DFT results

indium-doped HfO2 in the polar Pca2_1 phase, In on 6.25% of cation sites with compensating V_O on 1.56% of O sites (zero pressure, one Hf30In2O63 SQS) was studied in r2SCAN+rVV10 (remark: not checked against measurements), where its a-axis lattice parameter equals 5.232 Å, its b-axis length equals 5.028 Å and its cell length c equals 5.062 Å. Within DFT-LDA, perovskite-type LaScO3 (film orientation: (001), biaxial strain: -3%, SG: P21/m, axes: pseudocubic, a ≤ b) (remark: not checked against measurements) is found to have a cell length a of 3.873 Å, a cell length b of 3.873 Å, a unit-cell dimension c of 4.104 Å, a cell volume per formula unit of 61.56 Å^3, a mean bridging-anion bond angle between neighbouring octahedra of 148.5 deg and a largest cell-angle deviation Δθ_max from 90° of 0.9 deg.